AMSET without the carriers' screening of phonons (r2SCAN's bands fitted to HSE06's, with spin-orbit coupling) predicts that CdSn$_{12}$Te$_{10}$S$_{3}$ [R3] (temperature: 300, bands: hse06, carriers: holes, doping: 19) has a POP share of the total hole scattering rate at 300 K (pure crystal) of 77 %, a polar optical phonon scattering rate of holes in the pure crystal at 300 K of 45.7 per ps and an AMSET thermopower at 300 K for 10¹⁹ cm⁻³ hole doping of 231 μV/K.